Calculated properties

Zr5Pb3Sb in P63/mcm, No. 193, neutral zirconium antisite on the lead site (Zr_Pb), 36-atom supercell, elemental reference states
functional: r2SCAN
defect formation energy: 1.83 eV

Ga4B2As3Sb3 in P3m1, No. 156
functional: SG4
bulk modulus B: 67 GPa

AgCuSb in I4/mmm, No. 139, (100) surface plane, slab thickness = 4.2 Å
functional: PBEsol
γ_surf: 0.77 J m-2

Zr4Cu4SiGe3As4 in I-42m
functional: PET-OMat-S (machine-learned potential)
heat of formation: -0.60 eV per atom

Mn2CuAs2O8 in P-1, No. 2
functional: PBEsol
calculated ε(lowest unoccupied) − ε(highest occupied): 0.000 eV

Y2Cu2Ga in Immm, (100) surface, 6.2 Å film
functional: HSE06
remark: doubtful: it includes the strain energy of another functional's geometry
γ_surf: 1.30 J m-2

BaScAuTe3 in Cmcm
functional: r2SCAN
heat of formation: -1.32 eV per atom

SiGe5N8 in Pm, neutral Ge vacancy (site 3 of 5), 28-atom cell, from the pure elements
functional: PBEsol+D3
remark: doubtful: it includes the strain energy of another functional's geometry
defect formation energy: 9.16 eV

NdN (neodymium mononitride) in Fm-3m, No. 225, (110) surface plane, slab thickness = 3.5 Å
functional: HSEsol
maximum local spin moment: 2.847 Bohr magnetons

Ag3Zn4Al4 in P-1, No. 2, neutral interstitial hydrogen (H_i), 33-atom supercell, elemental reference states
functional: r²SCAN+rVV10
defect formation energy: 0.65 eV

Mg2SiGeO6 in Cm, No. 8
functional: PBEsol
heat of formation: -2.34 eV per atom

GaBAs2 in P3m1, No. 156, neutral gallium vacancy defect (Vac_Ga) (site 1 of 3), 48-atom supercell
functional: r2SCAN
average outward displacement of the defect's nearest neighbors: -0.238 Å
greatest distance moved by any host atom: 0.304 Å

Rb2MgMnF6 in Fm-3m, No. 225, gold on the magnesium site (Au_Mg), 1-in-4 replacement
functional: vdW-DF
remark: doubtful: it includes the strain energy of another functional's geometry
substitutional energy: 7.92 eV

LaScPd6 in P4/mmm, No. 123
functional: PBEsol
average DOS within approximately ±0.4 eV of the Fermi level: 0.539 states/eV per atom

Ta5WRu4 in P4/mmm, No. 123, (101) surface plane, slab thickness = 9.4 Å
functional: BLYP
remark: doubtful: it includes the strain energy of another functional's geometry
γ_surf: 2.22 J m-2

Ti2Pd2GaSb in I-42d, No. 122, (110) surface plane, slab thickness = 6.4 Å
functional: PBEsol
γ_surf: 1.77 J m-2

Cu4Zn2TiGeS8 in Pm, No. 6
functional: M05-2X
calculated band gap: 5.06 eV

Hf2N2Se in P63/mmc, No. 194, silicon on the nitrogen site (Si_N), 1-in-16 replacement
functional: HSE06
calculated largest energy gap near the Fermi level: 0.469 eV
calculated ε(lowest unoccupied) − ε(highest occupied): 0.449 eV
total magnetization of the cell: 1 Bohr magnetons
maximum local spin moment: 0.221 Bohr magnetons

La5Ga4Al in P4/mmm, No. 123, neutral gallium antisite on the aluminum site (Ga_Al), 40-atom supercell, elemental reference states
functional: HSE06
remark: doubtful: it includes the strain energy of another functional's geometry
defect formation energy: -0.38 eV

InGa4As4Sb in Imm2, No. 44, (010) surface plane, slab thickness = 8.3 Å
functional: PBEsol+D3
calculated band gap: 0.78 eV

AlB2-type TaB2 in P6/mmm
functional: HSEsol+SOC
average DOS within approximately ±0.4 eV of the Fermi level: 0.287 states/eV per atom

hexagonal ZrP in P63/mmc, S substituting for P (site 1 of 2), 1 in 16
functional: r2SCAN
substitutional energy: -0.24 eV

Ta2NbMoB4 in Amm2, No. 38
functional: PBEsol
average DOS within approximately ±0.4 eV of the Fermi level: 0.319 states/eV per atom

CsAuSe2S in C2/c, No. 15, (001) surface plane, slab thickness = 14.1 Å
functional: LDA
calculated band gap: 1.52 eV